Simulation summary

## monoclinic ordered Mo0.375W0.625 in C2, on the lattice of Nb3W5
PBEsol results
density of states N(E) averaged over approximately EF ± 0.2 eV: 0.539 states/eV per atom

## trigonal BaAl2H2 in P-3m1, on the lattice of BaGa2H2
mBEEF results
density of states N(E) averaged over approximately EF ± 0.2 eV: 0.063 states/eV per atom

## WCu in P4/mmm
LDA results
density of states N(E) averaged over approximately EF ± 0.2 eV: 0.754 states/eV per atom
Fermi-surface average of vF: 5.415 10⁵ m/s
direction-averaged ωp: 7.648 eV
bare in-plane plasma frequency ωp,ab: 8.559 eV
Drude plasma energy ħω_p along the c axis: 5.384 eV
ρ0λ averaged over transport directions: 5.924 10⁻¹⁶ Ω m²

## tetragonal Ti2TaRh3 in P4/mmm
LDA results
density of states N(E) averaged over approximately EF ± 0.2 eV: 1.033 states/eV per atom